DFT results

| Compound | Symmetry | Functional | Result |
|---|---|---|---|
| TiV2B | Cmcm | r²SCAN | reflectance (450 nm) 52 %; reflectance (550 nm) 55 %; reflectance (633 nm) 55 %; reflectance (650 nm) 55 % |
| Ba3 Na1 O6 Pd1 | R3̄c | r²SCAN | elastic constant (C11) 157 GPa; elastic constant (C12) 73.5 GPa; elastic constant (C13) 54.5 GPa; elastic constant (C33) 142 GPa; elastic constant (C44) 42.1 GPa; elastic constant (C14) -1.4 GPa |
| Au6 Mg1 Sc5 | Immm | r²SCAN | elastic constant (C44) 51.3 GPa; elastic constant (C55) 29.6 GPa; elastic constant (C66) 50.0 GPa |
| Cu1 Mg1 Pt2 Ti2 Zn2 | P4̄m2 | r²SCAN | mean Bader basin volume (Mg) 5.5 Å³; mean Bader basin volume (Ti) 10.4 Å³; mean Bader basin volume (Pt) 25.3 Å³; mean Bader basin volume (Cu) 13.5 Å³; mean Bader basin volume (Zn) 13.6 Å³ |